Calculations on diffusion of the pair of substitutional S and a vacancy on Al sites in bulk θ-CuAl2 with r2SCAN (remark: this method missed its lab check) yield a migration barrier of 0.90 eV.
With PBEsol, we obtain for diffusion of the interstitial F along the coincidence interface of Si-terminated CoSi2(111) with β-Si3N4(0001) (matched at 4:1 surface cells, rotated by 0°, Si3N4 strained by -1.2% and -1.2%) (remark: the same calculation in r2SCAN missed its lab check; an idealized interface; depends on the coverage, as the cell is narrow) a migration barrier (along [-101]) of 1.28 eV and a migration barrier (along [1-21]) of 1.28 eV.
Calculations on chlorine diffusing interstitially in zinc blende InP in F-43m (path: the lowest for long-range travel, charge -1) with HSE06 yield a migration barrier of 0.90 eV.
With optB86b-vdW on r2SCAN geometries, we obtain for Ag migration by the vacancy mechanism in TiSi in Pnma (on Ti's site, paired with a vacancy of Ti, axes b < c < a) (remark: not checked against measurements; activation energies built on it missed their lab check) a migration barrier (along [010]) of 3.14 eV, a upper bound on the migration barrier (in all three dimensions) of 3.62 eV and a top of the highest hop in which the guest moves (above the lowest guest-vacancy pair) of 1.87 eV.